Simulation summary

When La on Si's site with added H near the interface of nitrided SiO2 on the polar faces of 4H-SiC (2.9 Å deep on the 4H-SiC side of interface 1, nitrided SiO2/Si-face 4H-SiC(0001)) is calculated with HISS (remark: one site in one model; a broken-symmetry spin state; not checked against measurements), the H binding energy at fixed charge state q = +2 (free-atom reference, positive = bound) is 1.88 eV and the BE vs. free H atom (E_F at 4H-SiC VB edge, positive = bound) is 1.88 eV.
When an O dangling bond (backed by one Si) with added H near the interface of SiO2 on Si(001) under 1.5% biaxial compression (5.4 Å into the amorphous SiO2 from interface 1) is calculated with HSE06 hybrid DFT (remark: one site in one model; a nearby site is lower; a lower state of another sort isn't counted; a lower structure may be missing; this method missed its lab check), the H binding energy with respect to the isolated atom, Fermi energy at the valence-band edge of Si (positive if binding is favourable) is 5.23 eV, the E_b vs. free H atom (E_F at Si midgap, positive if bound) is 4.75 eV and the E_bind (isolated H atom reference, E_F = E_CBM(Si), > 0 if bound) is 4.28 eV.